| formula | space group | method | result |
|---|---|---|---|
| CsHf2(AsO4)3 | R-3c | HSE | calculated least direct gap 6.48 eV |
| Al2 O6 Sr3 | I4/mmm, #139 | r²SCAN | shear modulus 76 GPa; Young's modulus 191 GPa |
| (001)-oriented Ba2 S4 Si1 surface | Pnma, #62 | r²SCAN+rVV10 | ionization energy 4.72 eV |
| (001)-oriented Li6 Nb2 O7 surface | P-1, #2 | r²SCAN | adsorption energy of whole CH4 in r2SCAN -0.17 eV |